Calculated properties

[PBE] ordered Mg0.5Cd0.5Sn0.5Si0.5O3 [R3], gold incorporated on the magnesium sublattice, 1 in 4: net spin moment of the cell = 1 μB, largest spin moment on one atom = 0.483 μB
[PBE] B27-titanium monoboride (remark: doubtful: it includes the strain energy of another functional's geometry): energy of formation = -0.83 eV per atom [expt.: formation enthalpy = -160.2 kJ/mol (orthorhombic, 298 K)]
[r2SCAN] tungsten mononitride (WN) [P63mc], neutral vacancy on the tungsten sublattice, 36-atom cell: density of states within about 0.4 eV of the Fermi level = 0.547 states/eV per atom
[PBE] MoAg [P21/m], (010) surface, 8.2 Å film: work function = 4.46 eV
[r2SCAN] ordered Hg0.5Zn0.5S0.5Se0.5 [P3m1]: lattice constant a = 4.086 Å, lattice constant c = 6.738 Å, density = 6.426 g/cm³, mean distance to the nearest neighbour = 2.421 Å, shortest distance between two atoms = 2.320 Å
[PBEsol] ScZn12 [C2/m]: density of states within about 0.4 eV of the Fermi level = 0.238 states/eV per atom
[r2SCAN] ordered In0.6Al0.4P0.4As0.6 [Cm], neutral vacancy on the arsenic sublattice (site 2 of 3), 30-atom cell: mean outward shift of the defect site's first shell of neighbours = -0.166 Å, largest shift of a host atom = 0.690 Å
[MACE-MPA-0 (machine-learned potential)] Si3C2Ge [P3m1] (remark: without LO-TO splitting): top optical phonon = 781 cm⁻¹
[PBEsol] α-tungsten carbide, oxygen incorporated on the carbon sublattice, under -1.5% of biaxial strain in the (0001) plane, 1 in 18: substitution energy = -1.76 eV
[PW91] BeGeAs2 [R3m]: density of states within about 0.2 eV of the Fermi level = 0.050 states/eV per atom
[PBEsol] ZrPtSi2 [Pmc21]: density of states within about 0.4 eV of the Fermi level = 0.468 states/eV per atom
[HSE06@PBE] ordered W0.5Mo0.5O3 [Pm], ultrathin sheet, 1 layer (remark: doubtful): ionization potential = 9.31 eV
[HSE06] VNbO4 [I41md], neutral vacancy on the niobium sublattice, 36-atom cell: net spin moment of the cell = 7 μB, largest spin moment on one atom = 1.514 μB
[PBEsol] Ti3GeN4O2 [P1]: mean distance from Ge to its 4 nearest neighbours = 1.833 Å
[PBE] TeSe8 [P1]: mean electron mass = 0.22 electron masses
[r2SCAN] Zr2Au [I4/mmm], Ag substituting for Au, 1 in 9 (remark: doubtful: the average over energy may be far from the value at the Fermi level itself, and can even change the other way): density of states within about 0.4 eV of the Fermi level = 0.586 states/eV per atom